First-principles data

## amorphous InGaZnO4 of low density (5.53 g/cm³), In atom (bonded to 6 O; to 4 O without the defect; 2.63 Å from the defect) at interstitial H (charge -1; as a hydroxyl; nearest metals Ga at 2.4 Å, In at 2.6 Å, In at 2.8 Å, Ga at 2.8 Å and In at 2.8 Å)
LAK on r2SCAN geometries results
remark: such values missed their lab check, which had only other elements; a learned potential made the glass; the structure isn't a minimum in HSE06; metals trap two of the electrons, and in HSE06 such forms are almost never as stable as charge +1; includes a lasting rearrangement of the glass
indium-115 quadrupolar coupling C_Q: 172 MHz